Within PBEsol, the titanium niobium carbide TiNbC2 (space group #123) is found to have a ΔE_f of -0.81 eV atom⁻¹.
SiSn (space group #216) was studied in PBEsol, where its ΔE_f equals 0.14 eV atom⁻¹.
Within PBE, the strontium hafnium tin oxide Sr2HfSnO6 (space group #225) is found to have a ΔE_f of -2.77 eV atom⁻¹.
Within PBE+D3(BJ), Bi4SeS (space group #164) is found to have a ΔE_f of -0.19 eV atom⁻¹.
GeTi2O6 (space group #5) was studied in MACE-MPA-0+D3(BJ) (machine-learned potential), where its ΔE_f equals -2.68 eV atom⁻¹.
NbPBr (space group P-6m2) was studied in r²SCAN (remark: doubtful: it includes the strain energy of another functional's geometry), where its ΔE_f equals -0.42 eV atom⁻¹.
the scandium aluminum carbide ScAl3C3 (space group #194) was studied in LAK (remark: doubtful: it includes the strain energy of another functional's geometry), where its ΔE_f equals -0.47 eV atom⁻¹.
Within MACE-MPA-0 (machine-learned potential), intermetallic CuIr (space group #164) is found to have a ΔE_f of 0.07 eV atom⁻¹.